Computed values

Compound & Functional & Remark & Migration barrier of the interstitial H (along [001]) [eV] & Migration barrier of the interstitial H (along [1-50]) [eV] \\
\hline
H diffusion along the Σ13 (510)[001] symmetric tilt grain boundary in bcc Mo & DFT (r2SCAN) & this method missed its lab check & 0.33 & 1.19 \\